Calculated properties

Calculations on tetragonal (P42/nmc) ZrO2 with Dy on 18.8% of the cation sites and compensating vacancies on 4.69% of the O sites (stress-free, one quasi-random Zr26Dy6O61 cell) with LDA (remark: not checked against measurements; nearer to cubic than to tetragonal) yield a smallest pseudocubic lattice constant of 5.085 Å, an intermediate edge length of the pseudocubic cell of 5.089 Å and a maximum pseudocubic lattice parameter of 5.090 Å. Calculations on non-polar orthorhombic (Pbcn) HfO2 with Sc on 6.25% of the cation sites, compensating vacancies on 1.56% of the O sites and uncompensated vacancies on 3.12% of the O sites (stress-free, one quasi-random Hf30Sc2O61 cell) with r2SCAN (remark: not checked against measurements) yield a smallest pseudocubic lattice constant of 4.905 Å, an intermediate edge length of the pseudocubic cell of 5.216 Å and a maximum pseudocubic lattice parameter of 5.711 Å.